{"compound": "(110) epsilon-dititanium nitride surface", "method": "RPBE", "H adsorption energy (RPBE) [eV]": -1.092}
{"compound": "Cu16Zn8Ge8OS31", "space_group": "Cm", "method": "r2SCANh", "calculated energy gap including spin-orbit interaction [eV]": 1.39, "crystallographic density Dx [g/cm3]": 4.43, "energy above the convex hull of competing phases [meV per atom]": 20}
{"compound": "(10-10) Mg3Al2Se6 surface", "space_group": "R3", "method": "r2SCAN+rVV10", "surface energy σ [J/m^2]": 0.59}
{"compound": "Zn4Te3S", "space_group": "Pmm2", "method": "r2SCAN+rVV10", "smallest principal value of the conduction-band effective mass tensor [m₀]": 0.16, "electron effective mass in the heaviest direction [m₀]": 0.17, "vertical energy gap from the conduction band edge to the next band up [eV]": 1.16, "minimum CB to CB+1 separation ΔE_min around the CBM [eV]": 1.09, "energy separation between the CBM and the opposite-spin conduction band edge [eV]": 0.00, "mh* along the lightest direction [m₀]": 0.16}
{"compound": "Sr8Pt7HfTe8O48", "space_group": "P312", "method": "r2SCANh", "formation enthalpy [eV atom⁻¹]": -1.69}
{"compound": "Mg6Ni16Si7", "space_group": "Fm-3m", "method": "DFT-HSE06", "calculated bandgap [eV]": 0.00}
{"compound": "Ba2Sr(BO3)2", "space_group": "C2/m", "system": "site: Ba", "method": "r2SCAN+U ΔSCF, scaled to measurement", "predicted lowest 4f → 5d excitation energy of Eu²⁺ [eV]": 2.68}
{"compound": "Ti6VO12", "space_group": "R-3", "method": "DFT-r2SCAN", "formation enthalpy [eV atom⁻¹]": -3.16}